| formula | system | theory | remark | result |
|---|---|---|---|---|
| InGaZnO₄ in the amorphous state | O atom (bonded to 2 Ga and 1 Zn; 2.71 Å from the defect) at interstitial H (charge +1; as a hydroxyl; nearest metals Zn at 2.3 Å, Zn at 2.6 Å, Zn at 2.6 Å, Zn at 2.7 Å and Ga at 2.8 Å) | DFT-r2SCAN | such values missed their lab check; a learned potential made the glass | ¹⁷O quadrupole coupling constant (C_Q) 5.22 MHz; quadrupole asymmetry parameter η 0.80 |
| amorphous In-Ga-Zn oxide (In:Ga:Zn = 5:1:6) | In atom (neighbours O at 2.05, 2.06, 2.08 and 2.11 Å; nearest metal Zn at 3.23 Å; 2.56 Å from the defect) at an O vacancy holding two H (charge +1; as two H on metals; the missing O was bonded to 2 In and 1 Ga; nearest metals Ga at 1.7 Å, In at 2.1 Å, Zn at 3.1 Å, In at 3.3 Å and Zn at 3.3 Å) | LAK on r2SCAN geometries | a learned potential made the glass; the structure isn't a minimum in HSE06; this form is never the stable one in HSE06 | integrated s spin density within the atom's PAW sphere -0.003 electrons; α minus β p-electron population in the atom's PAW sphere -0.003 electrons; net spin of d character in the atom's projector augmented-wave sphere 0.001 electrons |